| Formula | System | Functional | Result |
|---|---|---|---|
| first transition state in the aqueous cleavage of the Nb-N bond of NbO(OH)2-NHNbO(OH)2 (a cluster model of the oxidised surface of a nitride of Nb) by HF with H3O⁺ | 3 further explicit waters, etchant at 1 mol/L, its parts already together, a path on which the metal first binds the new group; at this point: Nb-F forms and H transfer | ωB97M-V/SMD//B3LYP-D4 | Nb-N Wiberg bond order (bond to the leaving group) 0.50; intrinsic atomic orbital charge on the central Nb 1.81 e; intrinsic atomic orbital charge on the leaving N -0.95 e; Nb-F Wiberg bond order (forming bond) 0.07 |
| the second transition state in the aqueous cleavage of the Nb-N bond of NbO(OH)2-NHNbO(OH)2 (a cluster model of the oxidised surface of a nitride of Nb) by HF2⁻ | 3 further explicit waters, etchant at 1 mol/L, a path on which the metal first binds the new group; at this point: Nb-F forms | ωB97M-V/SMD//B3LYP-D4 | Nb-N Wiberg bond order (bond to the leaving group) 0.44; intrinsic atomic orbital charge on the central Nb 1.85 e; intrinsic atomic orbital charge on the leaving N -0.97 e; Nb-F Wiberg bond order (forming bond) 0.07 |
| the transition state in the aqueous cleavage of the Nb-N bond of NbO(OH)2-NHNbO(OH)2 (a cluster model of the oxidised surface of a nitride of Nb) by OH⁻ | 3 further explicit waters, etchant at 1 mol/L, hydrolysis; at this point: Nb-N breaks | ωB97M-V/SMD//B3LYP-D4 | Nb-N Wiberg bond order (bond to the leaving group) 0.17; intrinsic atomic orbital charge on the central Nb 1.77 e; intrinsic atomic orbital charge on the leaving N -0.94 e |